Computed values

[r2SCAN+rVV10] LaCuTeSe (P21/c): formation energy = -1.42 eV per atom
[r2SCAN+U] PtCuSr₂O₆ (I4/m, tetragonal): formation energy = -1.69 eV per atom